Within binary-encounter-Bethe (BEB) theory on Hartree-Fock orbitals with an ωB97M-V threshold, gaseous Pd(O2CH) (name: (formato)palladium) (remark: not checked against measurements; Hartree-Fock's electronic state may differ from DFT's) is found to have a total electron impact ionisation cross-section at 70 eV of 9.68 Å², a total electron impact ionisation cross-section at 100 eV of 9.90 Å², a total electron impact ionisation cross-section at 200 eV of 8.55 Å², a total electron impact ionisation cross-section at 500 eV of 5.40 Å² and a total electron impact ionisation cross-section at 1000 eV of 3.38 Å². Within binary-encounter-Bethe (BEB) theory on Hartree-Fock orbitals with an ωB97M-V threshold, gaseous Ru(O2CH) (name: (formato)ruthenium) (remark: not checked against measurements; Hartree-Fock's electronic state may differ from DFT's) is found to have a total electron impact ionisation cross-section at 70 eV of 10.5 Å², a total electron impact ionisation cross-section at 100 eV of 10.6 Å², a total electron impact ionisation cross-section at 200 eV of 8.93 Å², a total electron impact ionisation cross-section at 500 eV of 5.53 Å² and a total electron impact ionisation cross-section at 1000 eV of 3.42 Å². gaseous SnMe4 (name: tetramethyltin) was studied in binary-encounter-Bethe (BEB) theory on Hartree-Fock orbitals with an ωB97M-V threshold (remark: not checked against measurements), where its total electron impact ionisation cross-section at 70 eV equals 16.5 Å², its total electron impact ionisation cross-section at 100 eV equals 15.7 Å², its total electron impact ionisation cross-section at 200 eV equals 12.1 Å², its total electron impact ionisation cross-section at 500 eV equals 6.88 Å² and its total electron impact ionisation cross-section at 1000 eV equals 4.12 Å². Within binary-encounter-Bethe (BEB) theory on Hartree-Fock orbitals with an ωB97M-V threshold, gaseous Zn(SH) (name: (sulfanyl)zinc) (remark: not checked against measurements) is found to have a total electron impact ionisation cross-section at 70 eV of 7.41 Å², a total electron impact ionisation cross-section at 100 eV of 6.98 Å², a total electron impact ionisation cross-section at 200 eV of 5.49 Å², a total electron impact ionisation cross-section at 500 eV of 3.36 Å² and a total electron impact ionisation cross-section at 1000 eV of 2.12 Å².